1. antiperovskite Ba3SnO: r2SCAN density 5.54 g/cm³, cohesive energy 4.05 eV/atom, states at Fermi level 0.02 per eV per atom
2. SnGe2O6 in P42/mnm, carriers: electrons: a thermal average over PBEsol's bands (fitted to HSE06's) electrons' conductivity mass on HSE06's bands 0.258 mₑ